| compound | space group | functional | 450 nm reflectance [%] | 550 nm reflectance [%] | 633 nm reflectance [%] | 650 nm reflectance [%] |
|---|---|---|---|---|---|---|
| Ac2SI2 | R-3m | r2SCAN+rVV10 | 19 | 27 | 35 | 40 |
| ordered Hf0.5Zr1.5Ge | #42 | r²SCAN | 46 | 48 | 49 | 49 |
| ZrTiNb14 | Cmmm | r²SCAN | 54 | 53 | 57 | 58 |
| Cu2SbSe3 | #12 | r2SCAN+rVV10 | 39 | 38 | 35 | 34 |
| Pd8Cu2Ge (palladium copper germanide) | #12 | r²SCAN | 57 | 62 | 65 | 66 |
| RhIrCuGa intermetallic | #216 | r²SCAN | 49 | 52 | 53 | 53 |
| MgMnPt6 intermetallic | #123 | r²SCAN | 70 | 58 | 61 | 62 |
| Ag2AuMg2Sc2Zn | #115 | r²SCAN | 39 | 47 | 57 | 60 |
| CaHfCu2 intermetallic | #123 | r²SCAN | 35 | 53 | 48 | 48 |
| CaAuSn2 intermetallic | #63 | r²SCAN | 59 | 54 | 54 | 54 |
| LaNi3CuZn intermetallic | #10 | r²SCAN | 56 | 61 | 63 | 64 |
| FeCoIr2 intermetallic | #123 | r²SCAN | 71 | 74 | 72 | 72 |